{"formula": "(100) tetragonal Cu1 Li1 O1 surface", "sg": "I4/mmm", "case": "8.5 Å thick film", "xc": "DFT-PBEsol", "work function [eV]": 5.39}
{"formula": "(001) orthorhombic Al2 Ni1 surface", "sg": "Immm", "case": "16.0 Å thick film", "xc": "DFT-r2SCAN", "work function [eV]": 4.14}
{"formula": "monoclinic Hf2 S3 Se3 Sn1", "sg": "Cm", "case": "two-dimensional structure, 2-layer", "xc": "PBE0@PBE", "computed smallest direct gap [eV]": 2.343}
{"formula": "InSnO3Br", "sg": "Pmmm", "case": "Bi substituting for Sn, 1 in 4", "xc": "DFT-PBE", "remark": "doubtful: it includes the strain energy of another functional's geometry", "substitution energy [eV]": 0.67}
{"formula": "cubic ordered InSb0.75As0.25", "sg": "P-43m", "xc": "CHGNet 0.3.0 (machine-learned potential)", "volume [Å³ per atom]": 34.6}
{"formula": "GaAl2As3", "sg": "I-4m2", "xc": "BLYP", "computed smallest direct gap [eV]": 1.060}
{"formula": "NbIrSi", "sg": "Pnma", "case": "(001) surface, 3.6 Å film", "xc": "DFT-PBEsol", "density of states within about 0.2 eV of the Fermi level [states/eV per atom]": 0.938}
{"formula": "(100) orthorhombic S2 Se1 Zn3 surface", "sg": "Imm2", "case": "3.9 Å thick film", "xc": "PBE+D4", "electron affinity [eV]": 3.21}
{"formula": "w-BN", "sg": "P63mc", "case": "(11-20) surface, 10.2 Å film", "measured": "bulk BN (hexagonal, P63/mmc): band gap 6.4 eV (approximate)", "xc": "HSEsol", "computed band gap [eV]": 5.42}
{"formula": "orthorhombic In2 N6 Sc1 Y3", "sg": "Pmmm", "case": "neutral indium vacancy (V_{In}), vs. pure elements, 24 atoms/cell", "xc": "DFT-PBEsol", "formation energy [eV]": 3.99}
{"formula": "rhombohedral C1 Si3", "sg": "R3m", "case": "substitutional arsenic impurity at the silicon site (As_{Si}) (next to 3 C), on 1 of 21 sublattice sites", "xc": "revPBE", "remark": "doubtful: it includes the strain energy of another functional's geometry", "substitution energy [eV]": 1.06}
{"formula": "Al2NP", "sg": "R3m", "case": "(11-20) surface, 5.2 Å film", "xc": "HSE06+D3(BJ)", "computed smallest direct gap [eV]": 1.652}